Simulation summary

* RbSbF5 (P1): r2SCAN ⟨V_Bader⟩(Rb) 26.7 Å³, ⟨V_Bader⟩(Sb) 15.6 Å³, ⟨V_Bader⟩(F) 16.5 Å³
* Hf2Pt3Cu (P4mm): r2SCAN ⟨V_Bader⟩(Hf) 12.2 Å³, ⟨V_Bader⟩(Pt) 20.7 Å³, ⟨V_Bader⟩(Cu) 13.5 Å³
* Sr4PdZn (C2/c): r2SCAN ⟨V_Bader⟩(Sr) 29.3 Å³, ⟨V_Bader⟩(Pd) 56.0 Å³, ⟨V_Bader⟩(Zn) 48.8 Å³
* La2Ir5Cu5 (Pmmm): r2SCAN ⟨V_Bader⟩(La) 19.6 Å³, ⟨V_Bader⟩(Ir) 19.6 Å³, ⟨V_Bader⟩(Cu) 12.0 Å³